amorphous InGaZnO4 of low density (4.75 g/cm³), O atom (bonded to 2 In and 1 Zn; 3.76 Å from the defect) at an O vacancy (charge +2; the missing O was bonded to 1 In, 1 Ga and 1 Zn; nearest metals Zn at 1.7 Å, In at 2.3 Å, Ga at 2.3 Å, Ga at 3.3 Å and Zn at 3.5 Å) by r²SCAN (remark: such values missed their lab check; a learned potential made the glass) => ¹⁷O quadrupolar coupling constant C_Q 5.65 MHz, quadrupolar asymmetry 0.37